## elementary step SiH$_{4}$* + F* ⟶ SiH$_{3}$* + HF* on F-precovered Mo(110) at 7.1 F per nm², slab area 1.12 × 10⁻¹⁴ cm² per cell
harmonic transition-state theory on rev-vdW-DF2 results
remark: this method missed its lab check on clean surfaces' barriers; the layer rearranges into a higher form than its reference, and a lower one may exist; an adsorbed state may be short-lived; it may split as it lands; only an estimate, as no saddle converged
log10 of the forward rate constant in site⁻¹ s⁻¹ at 200 °C and unit coverages: -0.9
log10 of the forward rate constant in site⁻¹ s⁻¹ at 300 °C and unit coverages: 1.7
log10 of the forward rate constant in site⁻¹ s⁻¹ at 400 °C and unit coverages: 3.4

## the reaction C2H5* + O* → CH3CH* + OH* on Rh(111)
harmonic transition-state theory on RPBE//rev-vdW-DF2 results
log10 of the forward rate constant in site⁻¹ s⁻¹ at 200 °C and unit coverages: -1.1
log10 of the forward rate constant in site⁻¹ s⁻¹ at 300 °C and unit coverages: 1.3
log10 of the forward rate constant in site⁻¹ s⁻¹ at 400 °C and unit coverages: 3.0
log10(k$_{rev}$/s⁻¹) at 300 °C, per site at unit coverages: 1.8

## COOH* → CO$_{2}$* + H* on Al/Rh-terminated RhAl(110)
harmonic transition-state theory on RPBE//rev-vdW-DF2 results
log10 of the forward rate constant in s⁻¹ at 200 °C: 2.5
log10 of the forward rate constant in s⁻¹ at 300 °C: 4.4
log10 of the forward rate constant in s⁻¹ at 400 °C: 5.7
log10(k$_{rev}$/s⁻¹) at 300 °C, per site at unit coverages: 4.0

## reaction TiCpCl3* + H* → TiCl3* + CpH* on Si-terminated C54-TiSi2(111)
harmonic transition-state theory on rev-vdW-DF2 results
remark: this method missed its lab check on barriers; the path may rise further; only an estimate, as no saddle converged
log10 of the forward rate constant in site⁻¹ s⁻¹ at 200 °C and unit coverages: -7.7
log10 of the forward rate constant in site⁻¹ s⁻¹ at 300 °C and unit coverages: -4.2
log10 of the forward rate constant in site⁻¹ s⁻¹ at 400 °C and unit coverages: -1.7
log10(k$_{rev}$/s⁻¹) at 300 °C, per site at unit coverages: -0.4

## *CH$_{3}$CH + *O → *CH$_{3}$C + *OH on Ni(111)
harmonic transition-state theory on r²SCAN+rVV10//rev-vdW-DF2 results
remark: the same calculation in rev-vdW-DF2 missed its lab check on barriers
log10 of the forward rate constant in site⁻¹ s⁻¹ at 200 °C and unit coverages: 2.4
log10 of the forward rate constant in site⁻¹ s⁻¹ at 300 °C and unit coverages: 4.4
log10 of the forward rate constant in site⁻¹ s⁻¹ at 400 °C and unit coverages: 5.7
log10(k$_{rev}$/s⁻¹) at 300 °C, per site at unit coverages: -0.2

## bond scission of adsorbed Ta(CH$_{3}$O)$_{4}$ that gives Ta(CH$_{3}$O)$_{3}$* and CH$_{3}$O* on the Al-terminated (110) surface of Al$_{3}$Ta
harmonic transition-state theory on rev-vdW-DF2 results
remark: this method missed its lab check on barriers
log10 of the forward rate constant in s⁻¹ at 200 °C: 3.3
log10 of the forward rate constant in s⁻¹ at 300 °C: 5.3
log10 of the forward rate constant in s⁻¹ at 400 °C: 6.6
log10(k$_{rev}$/s⁻¹) at 300 °C, per site at unit coverages: 8.1

## reaction Mo((CH3)3CNH)(NH3)* → Mo((CH3)3CNH2)(NH2)* on Mo/N-terminated β-Mo2N(001)
harmonic transition-state theory on RPBE//rev-vdW-DF2 results
remark: the program warned about an electronic state; further bonds break past the saddle
log10 of the forward rate constant in s⁻¹ at 200 °C: 1.2
log10 of the forward rate constant in s⁻¹ at 300 °C: 3.2
log10 of the forward rate constant in s⁻¹ at 400 °C: 4.6
log10 of the reverse rate constant in s⁻¹ at 300 °C: 0.0

## reaction RuO(cymene)* → Ru(cymene)* + O* on Ru(10-15), cymene: p-cymene
harmonic transition-state theory on r²SCAN+rVV10//rev-vdW-DF2 results
remark: the same calculation in rev-vdW-DF2 missed its lab check on barriers; a bond is so stretched that an adsorbate may be little more than its pieces; the barrier may be far too high, as the path may not begin at the reactant's lowest pose
log10 of the forward rate constant in s⁻¹ at 200 °C: 7.0
log10 of the forward rate constant in s⁻¹ at 300 °C: 8.1
log10 of the forward rate constant in s⁻¹ at 400 °C: 8.9

## cleavage of hydrogen from surface-bound C$_{2}$H$_{2}$, with CHC and H both staying adsorbed, on θ-CuAl$_{2}$(001) terminated by aluminum
harmonic transition-state theory on r²SCAN+rVV10//rev-vdW-DF2 results
remark: the same calculation in rev-vdW-DF2 missed its lab check on barriers
log10 of the forward rate constant in s⁻¹ at 200 °C: -3.2
log10 of the forward rate constant in s⁻¹ at 300 °C: -0.2
log10 of the forward rate constant in s⁻¹ at 400 °C: 1.9
log10 of the probability of reaction per surface impingement from the gas at 300 °C: 0.0

## reaction CH4* → CH3* + H* on Al/Ni-terminated NiAl(110) precovered with 8.5 CH3 per nm², slab area 0.94 × 10⁻¹⁴ cm² per cell
harmonic transition-state theory on optB88-vdW//rev-vdW-DF2 results
remark: the same calculation in rev-vdW-DF2 missed its lab check on clean surfaces' barriers; the barrier may be too high, as the path starts above the reactants' lowest state
log10 of the forward rate constant in s⁻¹ at 200 °C: -15.0
log10 of the forward rate constant in s⁻¹ at 300 °C: -10.7
log10 of the forward rate constant in s⁻¹ at 400 °C: -7.6
log10(k$_{rev}$/s⁻¹) at 300 °C, per site at unit coverages: 6.3
log10 of the unblocked reaction probability per gas-surface encounter at 300 °C (no blocking by the layer): -21.9

## dissociation of SiI$_{3}$N(CH$_{3}$)$_{2}$* into SiI$_{2}$N(CH$_{3}$)$_{2}$* and I* on Si-terminated hexagonal MoSi$_{2}$(10-11)
harmonic transition-state theory on optB88-vdW//rev-vdW-DF2 results
remark: the same calculation in rev-vdW-DF2 missed its lab check on barriers; the surface itself rearranges
log10 of the forward rate constant in s⁻¹ at 200 °C: 10.2
log10 of the forward rate constant in s⁻¹ at 300 °C: 10.7
log10 of the forward rate constant in s⁻¹ at 400 °C: 11.0
log10(k$_{rev}$/s⁻¹) at 300 °C, per site at unit coverages: -0.6
log10 of the probability of reaction per surface impingement from the gas at 300 °C: -0.1

## *CH$_{2}$C(O)CH$_{2}$O + *O → *CH$_{2}$C(O)CHO + *OH on Cu(111)
harmonic transition-state theory on rev-vdW-DF2 results
remark: this method missed its lab check on barriers
log10 of the forward rate constant in site⁻¹ s⁻¹ at 200 °C and unit coverages: 2.9
log10 of the forward rate constant in site⁻¹ s⁻¹ at 300 °C and unit coverages: 4.7
log10 of the forward rate constant in site⁻¹ s⁻¹ at 400 °C and unit coverages: 6.0
log10(k$_{rev}$/s⁻¹) at 300 °C, per site at unit coverages: 1.6